Computed values

- MgTi3C (Pm-3m): PET-MAD-S 1.6 (machine-learned potential) longitudinal wave velocity of the polycrystalline aggregate 8.458 km s⁻¹, polycrystalline transverse sound velocity 4.823 km s⁻¹, Debye temperature from elastic wave velocities 642.4 K